| crystal | case | theory | remark | result |
|---|---|---|---|---|
| Si–N bond-breaking reaction of Si(NHSiH3)2(OH)-NHSiH3 (a cluster representing silicon nitride) with HF and HCl in water | 3 extra explicit H2O, [preassociated etchant] = 1 M, associative mechanism | ωB97M-V/C-PCM//B3LYP-D4 | this method missed its lab check | relative Gibbs energy of the pre-reactive complex (25 °C, separated reactants as zero) -7.8 kJ mol⁻¹; Gibbs free energy of the first transition state (Si-F bond formation and 2 H transfers) relative to the separated reactants at 25 °C 36.2 kJ mol⁻¹; ΔG for forming the first intermediate, an adduct, from the separate reactants at 25 °C -13.2 kJ mol⁻¹; ΔG(IM2) relative to isolated reactants (adduct, T = 25 °C) -45.8 kJ mol⁻¹; Gibbs free energy change from the isolated reactants to transition state 3 (silicon–nitrogen bond scission) at 25 °C -33.4 kJ mol⁻¹; ΔGPC relative to isolated reactants (T = 25 °C) -72.0 kJ mol⁻¹ |
| amorphous In-Ga-Zn oxide (In:Ga:Zn = 1:3:2) | Zn atom (bonded to 4 O at 1.91 to 2.07 Å), defect-free, quenched sample 7 | HSE06 on r2SCAN geometries | such values missed their lab check; a learned potential made the glass | electric quadrupole interaction constant C_Q(⁶⁷Zn) 24.6 MHz |
| c-silicon | Sb_Si-C_Si pair, charge 0, C3v symmetry, local vibrational mode: the only one, 2-fold degenerate | HSE06 at r2SCAN's lattice | - | harmonic frequency calculated in the 64-atom host supercell with one k-point 693 cm⁻¹ |
| hydrolysis of the Si–Ge bond in the SiGe cluster model SiH2(OH)-Ge(SiH3)3 by H2O in aqueous solution | associative pathway in pure water, 3 extra explicit H2O | LC-ωPBE-D3(BJ)/SMD//B3LYP-D4 | this method missed its lab check; the vibrations don't confirm a saddle | free energy of the Si–O bond-forming transition state TS1 relative to the isolated reactants at 25 °C 52.0 kJ mol⁻¹ |
| clean amorphous InGaZnO4 surface | surface Zn atom (bonded to H and 3 O; 0.9 Å below the adsorbate-free surface's top heavy atom) beside intact adsorbed SiHCl3, adsorbed at an areal density of 0.86/nm² | r2SCAN on r2SCAN+rVV10 geometries | one small patch, and a learned potential made the glass; partly dissociated, with a bond stretched by over 18%; at best metastable, as a reacted form is lower | net Bader charge of the zinc atom in the ground state 1.18 e; Bader charge of Zn with the core hole (hole charge included) 1.74 e |
| F_O in amorphous In-Ga oxide (In:Ga = 3:1) | n-type limit (EF at the CBM), chemical potentials set by ½F2 and ½O2, original first shell of the O site: Ga at 1.95 Å, In at 2.14, 2.26 and 2.45 Å | HSE | a learned potential made the glass; not checked against measurements; one site in one model; includes a lasting rearrangement of the glass | energy of formation for charge state -1 2.20 eV |
| hydroxylated m-ZrO2(-111) slab carrying 4.5 bridging OH per nm² | tricarbonyl(trimethylenemethane)ruthenium adsorbed on a full inhibitor layer of bis(dimethylamino)dimethylsilane (bound by SiMe2(NMe2)2 + H* → SiC4H12N* + C2H7N; 2.3 per nm²), less one molecule per cell,, 1.33 nm² surface unit cell | r2SCAN+rVV10 | not checked against measurements | energy of molecular adsorption, with negative values meaning bound -1.01 eV |
| amorphous In-Ga-Zn oxide (In:Ga:Zn = 4:1:1) | O atom (bonded to 3 In and 1 Zn at 1.97 to 2.43 Å), defect-free, quenched sample 1 | r²SCAN | such values missed their lab check; a learned potential made the glass | ¹⁷O C_Q 1.50 MHz; EFG asymmetry parameter η 0.44 |
| a-Si3N4 surface bearing 4.3 NH2 groups and 4.3 NH groups per nm² | reaction N-[C3H7Cl2Si]* + HfCp(NMe2)3 → N-Hf(C5H5)(NMe2)2* + [C3H7Cl2Si]NMe2 (HfCp(NMe2)3 = (cyclopentadienyl)tris(dimethylamido)hafnium) at a full inhibitor layer of trichloro(propyl)silane (bound by Si(nPr)Cl3 + H* → SiC3H7Cl2* + HCl; 2.6 per nm²), less one molecule per cell,, 1.16 nm² surface unit cell | HSE06-D3(BJ)//r2SCAN+rVV10 | not checked against measurements; from a constrained structure, not a true saddle; its edge-sharing tetrahedra may be unusually reactive; one patch of a glass that a learned potential made; the slab has a lower form | ΔE‡ relative to the separated reactants 3.07 eV; activation barrier from the adsorbed state 3.86 eV |
| tetragonal BTO | Cr_Ti | r2SCAN with HSE06 band edges | the perfect host is probably unstable at 0 K; a further charge may be stable; this method missed its lab check | upper limit of the stable charge-state range 2 e; lowest value of q among the stable charge states -1 e |
| amorphous Al2O3 with a surface fluorine density of 7.2 nm⁻² | Al atom (bonded to 2 C, and to F of the surface) of intact adsorbed AlEt3, adsorbed at an areal density of 0.90/nm² | HSE06 ΔSCF on r2SCAN+rVV10 geometries | its lab check passed, but had no case like this; one small patch, and a learned potential made the glass; the surface is metastable, as it has a lower form; partly dissociated, with a bond stretched by over 18%; its calibration, in a metal, may not carry over; a bond of the surface opens | Al 2p3/2 core-level binding energy (CLBE, from the surface's pre-adsorption vacuum level, aligned to one measured peak) 80.41 eV |
| reaction Mo((CH3)3CN)2Cl2* + Al* → Mo((CH3)3CN)2Cl* + AlCl* on Mo(110) | - | r2SCAN+rVV10//rev-vdW-DF2 | this method puts whole depositions too far uphill | ΔE_rxn (species adsorbed separately) 0.17 eV |